{"formula": "Al₂(CN₂)₃", "sg": "R3̄c, rhombohedral", "case": "(101̄1) facet, outermost layer N, subsurface CN", "xc": "r²SCAN", "surface relaxation Δz of the outer N atoms (relative to the slab center, outward positive) [Å]": -0.17}
{"formula": "HfP2", "sg": "Pnma", "case": "(210) surface, ending in Hf over 2 P", "xc": "r²SCAN", "surface relaxation Δz of the outer Hf atoms (relative to the slab center, outward positive) [Å]": -0.33}
{"formula": "Ba8RhPtAu2", "sg": "P2/m", "case": "(001) surface, ending in half a plane of Au over 2 Ba", "xc": "r²SCAN", "surface relaxation Δz of the outer Au atoms (relative to the slab center, outward positive) [Å]": -0.14}
{"formula": "olivine-type sodium tetrachlorozincate", "case": "(010) facet, outermost layer half a layer of Na, subsurface Cl", "xc": "r²SCAN", "surface relaxation Δz of the outer Na atoms (relative to the slab center, outward positive) [Å]": -0.45}
{"formula": "La5Bi3", "sg": "P63/mcm", "case": "(10-10) surface, ending in Bi over La", "xc": "r2SCAN+rVV10", "surface relaxation Δz of the outer Bi atoms (relative to the slab center, outward positive) [Å]": 0.02}
{"formula": "AgPSe", "sg": "Pnma, orthorhombic", "case": "(010) facet, outermost layer half a layer of AgPSe, subsurface AgPSe", "xc": "r²SCAN", "surface relaxation Δz of the outer Ag atoms (relative to the slab center, outward positive) [Å]": -0.91, "surface relaxation Δz of the outer P atoms (relative to the slab center, outward positive) [Å]": -0.29, "surface relaxation Δz of the outer Se atoms (relative to the slab center, outward positive) [Å]": -0.25}
{"formula": "InRu2O6", "sg": "P-3m1", "case": "(0001) surface, ending in In over 3 O", "xc": "r²SCAN", "surface relaxation Δz of the outer In atoms (relative to the slab center, outward positive) [Å]": -0.08}
{"formula": "Cd2ZnO3", "sg": "Imm2", "case": "(110) surface, ending in half a plane of O over Cd", "xc": "r²SCAN", "surface relaxation Δz of the outer O atoms (relative to the slab center, outward positive) [Å]": -0.31}
{"formula": "SrMgB₂O₅", "sg": "P2₁/c, monoclinic", "case": "(100) facet, outermost layer O, subsurface O and SrB", "xc": "r²SCAN", "surface relaxation Δz of the outer O atoms (relative to the slab center, outward positive) [Å]": 0.03}
{"formula": "LaScSb", "sg": "I4/mmm, tetragonal", "case": "(001) facet, outermost layer La, subsurface Sb", "xc": "r2SCAN+rVV10", "surface relaxation Δz of the outer La atoms (relative to the slab center, outward positive) [Å]": -0.20}
{"formula": "Sc₄PdPt₂", "sg": "R3̄m, rhombohedral", "case": "(011̄2) facet, outermost layer half a layer of Pd, subsurface 2 Sc", "xc": "r²SCAN", "surface relaxation Δz of the outer Pd atoms (relative to the slab center, outward positive) [Å]": -0.38}
{"formula": "Ag₂PdO₂", "sg": "Immm, orthorhombic", "case": "(011) facet, outermost layer Ag, subsurface O", "xc": "r²SCAN", "surface relaxation Δz of the outer Ag atoms (relative to the slab center, outward positive) [Å]": -0.51}
{"formula": "barium molybdate (BaMoO₄)", "sg": "C2/m, monoclinic", "case": "(010) facet, outermost layer 2 O (out of MoO₂), subsurface Mo (out of MoO₂) and Ba", "xc": "r²SCAN", "surface relaxation Δz of the outer O atoms (relative to the slab center, outward positive) [Å]": 0.12}
{"formula": "Ba₃Ge₅", "sg": "Cmcm, orthorhombic", "case": "(110) facet, outermost layer Ge, subsurface Ge and 2 Ba", "xc": "r²SCAN", "surface relaxation Δz of the outer Ge atoms (relative to the slab center, outward positive) [Å]": 0.07}
{"formula": "TmPd₂Si₂", "sg": "I4/mmm, tetragonal", "case": "(101) facet, outermost layer half a layer of Tm, subsurface Pd", "xc": "r²SCAN", "surface relaxation Δz of the outer Tm atoms (relative to the slab center, outward positive) [Å]": -0.41}
{"formula": "LaRuSi₂", "sg": "P2₁/m, monoclinic", "case": "(100) facet, outermost layer La, subsurface Si", "xc": "r²SCAN", "surface relaxation Δz of the outer La atoms (relative to the slab center, outward positive) [Å]": -0.25}